{"compound": "orthorhombic GaInTe", "space_group": "Imma", "system": "temperature: 300", "method": "Boltzmann equation in the hybrid HSE06", "mean width of the phonons, as a share of their frequency, in HSE06 at 300 K [%]": 12.7}
{"compound": "tetragonal InHg2CuSe4", "space_group": "I-4", "system": "temperature: 300", "method": "Boltzmann equation in the hybrid HSE06", "mean width of the phonons, as a share of their frequency, in HSE06 at 300 K [%]": 4.6, "share of the lattice thermal conductivity that is tunnelling between modes in HSE06 at 300 K [%]": 6.82}
{"compound": "Y2ZrO5", "space_group": "P21/c", "system": "temperature: 300", "method": "Boltzmann equation in the hybrid HSE06", "mean width of the phonons, as a share of their frequency, in HSE06 at 300 K [%]": 8.2}
{"compound": "monoclinic FeCu2Na3O6", "space_group": "C2/m", "system": "temperature: 300", "method": "Boltzmann equation in the hybrid HSE06", "mean width of the phonons, as a share of their frequency, in HSE06 at 300 K [%]": 4.8, "share of the lattice thermal conductivity that is tunnelling between modes at 300 K by the Boltzmann equation in HSE06 [%]": 11.79}
{"compound": "tetragonal ScAsTe", "space_group": "P4/nmm", "system": "temperature: 300", "method": "Boltzmann equation in the hybrid HSE06", "mean width of the phonons, as a share of their frequency, in HSE06 at 300 K [%]": 2.5, "share of the lattice thermal conductivity that is tunnelling between modes at 300 K by the Boltzmann equation in HSE06 [%]": 5.55}
{"compound": "2H delafossite copper(I) chromite", "method": "Boltzmann equation in the hybrid HSE06", "mean width of the phonons, as a share of their frequency, in HSE06 at 300 K [%]": 0.6}
{"compound": "orthorhombic Ag2SrGeS4", "space_group": "I222", "method": "Boltzmann equation in the hybrid HSE06", "mean width of the phonons, as a share of their frequency, in HSE06 at 300 K [%]": 13.1}